DFT results

YCu2In (space group P63/mmc) (compare: mixture) was studied in LDA against the same mixture, where its E(compound) − E(competing-phase mixture) in DFT-LDA equals 40 meV atom⁻¹.
LaAg2In (space group Fm-3m) (compare: mixture) was studied in LDA against the same mixture, where its E(compound) − E(competing-phase mixture) in DFT-LDA equals 14 meV atom⁻¹.
Within LDA against the same mixture, SrIn3 (space group P63/mmc) (compare: mixture) is found to have an E(compound) − E(competing-phase mixture) in DFT-LDA of 21 meV atom⁻¹.
Y3PdC (space group Cmcm) (compare: mixture) was studied in LDA against the same mixture, where its E(compound) − E(competing-phase mixture) in DFT-LDA equals 55 meV atom⁻¹.
Within LDA against the same mixture, RuCu4Al7 (space group R-3m) (compare: mixture) is found to have an E(compound) − E(competing-phase mixture) in DFT-LDA of 44 meV atom⁻¹.
MgGa3Ge (space group P4/nmm) (compare: mixture) was studied in LDA against the same mixture, where its E(compound) − E(competing-phase mixture) in DFT-LDA equals 79 meV atom⁻¹.